| compound | symmetry | system | method | remark | result |
|---|---|---|---|---|---|
| wurtzite GaN | P63mc | Cr on Ga's site, neutral, 3 unpaired electrons, averaged over directions | HSE06 (partly with r2SCAN force constants) + T-matrix and Boltzmann transport | the same calculation in r2SCAN missed its lab check; leaves out scattering by the defect's spin or reorientation; from a small supercell, whose images affect the defect strongly; the force constants are rough | lattice thermal conductivity at 300 K (1e17 defects/cm³) 238 W/(m K); lattice thermal conductivity at 300 K (1e18 defects/cm³) 235 W/(m K); lattice thermal conductivity at 300 K (1e19 defects/cm³) 213 W/(m K); lattice thermal conductivity at 300 K (1e20 defects/cm³) 133 W/(m K); lattice thermal conductivity at 300 K (1e21 defects/cm³) 44.5 W/(m K) |
| freestanding Hf$_{0.5}$Zr$_{0.5}$O$_2$ membrane with (101) faces and 8 cation layers, derived from the polar oIII polymorph (Pca2_1) | - | c-axis polarization, alternating hafnium and zirconium planes, uptake of 1 H$_2$O per face, negative face gaining 1 H⁺ from the positive face, both per 37 Å² cell | r2SCAN+rVV10 | not checked against measurements; the bare film is only metastable; sensitive to the arrangement of H | change in ionisation energy from the bare film (from the bulk band edge, mean of both faces) -0.23 eV |
| wz-GaN:Sr,Ti with 25% Sr and 25% Ti as percentages of all cation sites | - | fully relaxed, single Ga$_{24}$Sr$_{12}$Ti$_{12}$N$_{48}$ SQS, single domain | HSE | not checked against measurements | elastic constant C11 214 GPa; elastic constant C12 114 GPa; elastic constant C13 96 GPa; elastic constant C33 201 GPa; elastic constant C44 61 GPa |
| bixbyite indium oxide | - | Si$_{In}$-Al$_{In}$ associate, charge +1, C1 symmetry, local vibrational mode: the 2nd highest of 8 found about its light atoms, mainly a stretch of O-Si | r²SCAN | its lab check passed, but had no case like this; the structure may be metastable in r2SCAN; the defect has a further local mode, which wasn't calculated | isotope shift of the harmonic wavenumber (³⁰Si in place of ²⁸Si at the defect's Si) -5.3 cm-1 |
| m-hafnium oxide | - | Nb$_{Hf}$-F$_{O}$ associate, charge state 0, S = 1, O site with 3 Hf neighbors at 2.08 Å on average, approximate C1 symmetry | r2SCAN on HSE06 geometries | - | net spin on all the F atoms 0.06 electrons; net spin on all the Hf atoms 0.10 electrons; net spin on all the Nb atoms 1.47 electrons; net spin on all the O atoms 0.38 electrons |
| the intermediate in the aqueous cleavage of the Si-N bond of Si(CH3)3-NHSiH3 (a cluster model of SiCN) by two HF | - | 3 further explicit waters, etchant at 1 mol/L, its parts already together, associative path; at this point: adduct | ωB97M-V/SMD//B3LYP-D4 | - | Si-N Wiberg bond order (bond to the leaving group) 0.27; intrinsic atomic orbital charge on the central Si 1.52 e; intrinsic atomic orbital charge on the leaving N -0.96 e; Si-F Wiberg bond order (new bond) 0.42 |
| non-crystalline In–Ga–Zn oxide with [In]:[Ga]:[Zn] = 3:1:2 | - | O atom (neighbours Ga at 1.87 Å (which has 4 O), In at 2.10 Å (5 O), In at 2.21 Å (6 O); 2.52 Å from the defect) at an O vacancy with one H 2.8 Å away (charge -1; as H on metal; the missing O was bonded to 2 In, 1 Ga and 1 Zn; the metals nearest to the vacant site are In at 1.5 Å, In at 2.1 Å, Zn at 2.2 Å, Ga at 2.2 Å and Ga at 3.4 Å) | r²SCAN | such values missed their lab check; a learned potential made the glass; metals trap two of the electrons, and in HSE06 such forms are almost never as stable as charge +1 | quadrupole coupling C_Q of ¹⁷O 4.80 MHz; field-gradient asymmetry η 0.50 |
| reaction TiBr$_4$(gas) + 4 SiH$_3$CH$_3$(gas) ⟶ TiSi$_2$(solid) + 2 SiBr$_2$(gas) + 4 H$_2$(gas) + 4 CH$_4$(gas) | - | - | optB88-vdW//rev-vdW-DF2 | this method missed its lab check, putting depositions too far uphill | electronic reaction energy 1.96 eV; reaction free energy with each gas at 1 bar (200 °C) -0.74 eV; reaction free energy with each gas at 1 bar (300 °C) -1.29 eV; reaction free energy with each gas at 1 bar (400 °C) -1.85 eV |
| the gas-phase dissociative electron attachment e⁻ + AlMe3(py) → AlMe3⁻ + pyridine | - | py: pyridine | CCSD(T)//ωB97X-D3(BJ) | not checked against measurements | thermochemical threshold energy at 0 K 1.18 eV |
| 4H-SiC(000-1) with one H per top C atom, after an uptake of 2.0 H nm⁻² | - | 0.98 nm² surface cell | r2SCAN+rVV10 | a rebuilt layer, which a real surface needn't reach; on the hexagonally stacked one of this polytype's two terraces; this method missed its lab check on level shifts | shift of the vacuum level from the unmodified surface (against the potential deep in the slab) 0.24 eV |
| zinc-blende GaAs | F-43m | Sn on Ga's site next to a vacancy of As, net spin 0 μB at charge +2 and 1 μB at charge +1 | HSE | one charge is never the lowest (negative U); such energies were too low in their lab check | vertical emission energy if radiative (electron capture at charge +2) 0.17 eV; vertical photoionization energy (electron release from charge +1) 0.98 eV; vertical emission energy if radiative (hole capture at charge +1) 0.36 eV; vertical photoionization energy (hole release from charge +2) 1.18 eV |
| (100) germanium substrate, originally bare with buckled dimers in a p(2×2) pattern, that has taken up 4.7 × 10¹⁴ HF/cm² | - | recoil ejection of F from the surface, outermost F atom with 1 F-Ge bond to the surface, recoil along the outward surface normal, 1.28 nm² cell, 0 K | r²SCAN | this method missed its lab check on differences between elements' cohesive energies | frozen-atom removal energy (to take neutral F far away with every atom frozen) 5.18 eV |